Calculated properties

Li₂NiO₃ in C2/m, (010) face, 4.2 Å film
functional: PBEsol+SOC
maximum local spin moment: 0.928 Bohr magnetons
largest orbital moment magnitude on any atom: 0.042 Bohr magnetons

A-type O₃Y₂ in P3̄m1, W_Y center, 1 in 18
functional: DFT-r2SCAN
remark: doubtful
maximum local spin moment: 1.520 Bohr magnetons

BaCrO₄Sr in P2₁/m, (010) face, 14.4 Å film
functional: DFT-r2SCAN
maximum local spin moment: 1.570 Bohr magnetons

pyrite-type O₂Pb, Sc_Pb center, 1 in 8
functional: DFT-r2SCAN
maximum local spin moment: 0.122 Bohr magnetons

Br₆CrCs₂Li in P3̄m1, (101̄0) face, 19.3 Å film
functional: DFT-PBEsol
maximum local spin moment: 2.741 Bohr magnetons

Cu2MoBr6 in R-3, sheet, 1 layer
functional: HSE03
maximum local spin moment: 1.795 Bohr magnetons

H₃Tm in P6₃/mmc, (0001) face, 12.8 Å film
functional: DFT-HSE06
maximum local spin moment: 1.957 Bohr magnetons

Al₄CoIrRh₂ in R3̄m, (112̄0) face, 6.2 Å film
functional: DFT-PBEsol
maximum local spin moment: 0.494 Bohr magnetons

PbCl2-type Cl₂Eu
functional: DFT-PBEsol
maximum local spin moment: 6.881 Bohr magnetons

2H-Se₂V
functional: HSE06+D3(BJ)
maximum local spin moment: 1.355 Bohr magnetons

Pt₂SSe₅V in Cm, free-standing 2D crystal, 1 layer
functional: DFT-r2SCAN
maximum local spin moment: 1.250 Bohr magnetons

MnRh₂S₄ in I4₁/amd
functional: PBEsol+U
maximum local spin moment: 4.176 Bohr magnetons

FHLa₂Se₂ in P6̄m2, Ti_La center (next to 3 H), 1 in 8
functional: DFT-r2SCAN
remark: doubtful
maximum local spin moment: 0.716 Bohr magnetons

Cl₄FeLi in I4̄
functional: HSE03
maximum local spin moment: 4.013 Bohr magnetons

ClFeMoO₄ in P4/nmm, free-standing 2D crystal, 2 layers
functional: HSE03
remark: not the ground state
maximum local spin moment: 4.155 Bohr magnetons

BaLaNiO₆Ru in I4̄, (100) face, 11.1 Å film
functional: DFT-r2SCAN
maximum local spin moment: 1.762 Bohr magnetons